compound  symmetry  case  theory  calculated max. energy gap near EF [eV]  calculated energy gap between occupied and unoccupied states [eV]  experiment
FeRuTiGe  F-43m, No. 216  -  DSH  1.438  1.438  -
zinc telluride (ZnTe)  Pmmn, No. 59  Cd_Zn center (site 1 of 2), 1 in 12  PBEsol+D3(BJ)  1.310  1.310  undoped ZnTe (F-43m): band gap = 2.26 eV (bulk)